DFT results

DFT-PBEsol predicts that HfFeZn2Ag2 (space group Imm2) (1 + 1 superlattice) has an isotropic Poisson ratio (VRH) of 0.310, a polycrystalline longitudinal elastic wave velocity v_l of 4.514 km s⁻¹, a S-wave velocity of the polycrystalline material of 2.368 km s⁻¹ and a Debye temperature derived from elastic moduli of 315.5 K.